Calculated properties

Compound	Symmetry	Method	Remark	Result	measured
Rh5Ga2As	Pbam	r²SCAN	-	DOS at the Fermi level 0.67 per eV per atom	-
V₂Se	C2/m, monoclinic	r²SCAN	-	net spin moment 0.00 Bohr magnetons per atom	-
Cs₄RbZn₃F₁₂	Im3̄m, cubic	r²SCAN	-	d_NN(Zn–F) 1.84 angstrom; d_NN(Rb–F) 2.57 angstrom; d_NN(Cs–F) 3.12 angstrom	-
LaPtCuGe₂	I4̄m2, tetragonal	r²SCAN	-	interband ε_2 at 3 eV 11; interband ε_2 at 5 eV 8.9	-
double perovskite Tb₂NiMnO₆	-	r²SCAN+U shifted to the HSE06 gap	-	RI at 589 nm (18° from the c axis) 2.39; principal refractive index at 589 nm (16° from a) 2.42; n (E ∥ b, λ = 589 nm) 2.45	-
Sc3Zr3FeSb2	P-62m	r²SCAN	-	average Bader volume per Sc atom 12.6 Å3; average Bader volume per Zr atom 20.4 Å3; average Bader volume per Fe atom 27.9 Å3; average Bader volume per Sb atom 33.3 Å3	-
NiZn6	Cmcm	r²SCAN	-	reflectance at 450 nm 64 %; reflectance at 550 nm 62 %; reflectance at 633 nm 63 %; reflectance at 650 nm 64 %	-
NbPt₂	Immm, orthorhombic	r²SCAN	-	CIE L* 78; color coordinate a* 2; CIELAB b* -1; C* value in CIELAB color space 2	-
C₇H₉LiO₉S	P1̄, triclinic	r²SCAN+rVV10	-	hull distance 120 meV per atom; cohesive energy 4.78 eV atom⁻¹; ρ 1.80 g/cm³	-
NiMnSe₄	P2/m, monoclinic	r²SCAN+rVV10	-	Ni 3d projected DOS at the Fermi level (states/eV per Ni atom) 0.32; Mn 3d projected DOS at the Fermi level (states/eV per Mn atom) 0.23; Se 4p projected DOS at the Fermi level (states/eV per Se atom) 0.30	-
C22H18CuEr2N2O18	P-1	r²SCAN+rVV10	-	net magnetisation without the 4f contribution 1 μB per formula unit; magnetization excluding 4f moments 0.019 T	-
Mg₃InGa₂	P4/mmm, tetragonal	r²SCAN	-	volume per atom 19.9 Å³ per atom	-
PrTl	Pm3̄m, cubic	r²SCAN	-	Pr 5d projected DOS at the Fermi level (states/eV per Pr atom) 0.95; Tl 6s projected DOS at the Fermi level (states/eV per Tl atom) 0.029; Tl 6p projected DOS at the Fermi level (states/eV per Tl atom) 0.22	-
SrFe₅As₃	Cmcm, orthorhombic	r²SCAN	-	mean Bader charge on strontium atoms 1.40 e; mean Bader charge on iron atoms 0.38 e; mean Bader charge on arsenic atoms -1.10 e	-
K₃Sr₂PaTe₆	C2/m, monoclinic	r²SCAN with spin–orbit coupling	-	valence-band spin splitting 0.00 meV; valence-band spin-splitting coefficient α 0.00 eV Å; conduction-band spin splitting Δ_c 0.00 meV; linear spin-splitting coefficient of the conduction band 0.00 eV Å	-
C₄H₁₈Cl₂CuN₁₀O₂	P1̄, triclinic	r²SCAN+rVV10	-	E(VB) − E(VB−1) in the spin channel of the valence-band maximum 0.78 eV	-
CaScSi₂	Amm2, orthorhombic	r²SCAN	metallic, and in good metals electrons carry most of the heat	ratio of bulk modulus to shear modulus 1.39; compressional wave velocity 7.20 km/s; transverse acoustic velocity 4.36 km/s; Debye velocity 4.82 km/s; θ_D 523 K; lower limit of lattice thermal conductivity 1.2 W/(m·K)	-
Nb₈Ir	Fmmm, orthorhombic	r²SCAN	-	volume per atom 17.4 Å³ per atom	-
KSrBr3	R-3	r²SCAN+rVV10	-	volume per atom 38.2 Å³ per atom	-
Rb3AuHCl	P21/m	r²SCAN+rVV10	-	heat of formation -0.88 eV atom⁻¹	-
YPt₂Cu₃	P6/mmm, hexagonal	r²SCAN	-	calculated E_gap 0.00 eV	-
CaMn₄In₈	I4/mmm, tetragonal	r²SCAN	-	d_NN(Mn–In) 2.86 angstrom; d_NN(Ca–In) 3.23 angstrom	-
C₁₇H₁₉NO₂	P2₁, monoclinic	r²SCAN+rVV10	-	C44 10.8 GPa; C55 5.2 GPa; C66 7.0 GPa; C15 1.1 GPa; C25 -1.0 GPa; C35 2.1 GPa	-
antifluorite magnesium plumbide	-	r²SCAN	-	calculated dE_g^dir/d ln V -5.52 eV; modulus of hydrostatic compression 42.2 GPa	bulk modulus = 38.6 GPa (Voigt average from measured stiffnesses)
La₄AsPSe₂	P2/m, monoclinic	r²SCAN+rVV10	-	ħω_p (intraband, unscreened) 4.05 eV; lowest unscreened intraband plasma energy over electric-field directions 3.90 eV; energy of the lowest-lying plasmon 1.50 eV; width Δ(ħω) of the transparency band above the plasmon 0.55 eV; solar absorptance of an opaque sample 59 %; luminous transmittance of a 10 nm thick film 70 %	-
BaRuSn₃	I4mm, tetragonal	r²SCAN	-	DOS at the Fermi level 0.78 per eV per atom	-
MgPd5Au2	Pbam	r²SCAN	-	DOS at the Fermi level 0.64 per eV per atom	-
AgMnIn₄S₈	R3m, rhombohedral	r²SCAN	-	maximum ρλ over the transport axes 311 ×10⁻¹⁶ Ω m²; current spin polarization 100 %	-
CeCu2Ge2	I4/mmm	r²SCAN	-	optical absorption per unit volume of a small spherical particle in water between 400 and 700 nm 16 μm²/μm³; optical absorption per unit volume of a small spherical particle in water between 700 and 1350 nm 5.5 μm²/μm³	-
KGeNbO₅	C2/c, monoclinic	r²SCAN	-	heat of formation -2.40 eV atom⁻¹	-
Y₃CTe₂	Immm, orthorhombic	r²SCAN+rVV10	-	maximum ρλ over the transport axes 65.5 ×10⁻¹⁶ Ω m²	-
CsScSe₂	R3̄m, rhombohedral	r²SCAN+rVV10	-	in-plane (ab) hole effective mass 0.44 mₑ; effective mass of holes in the c direction 4.5 mₑ	-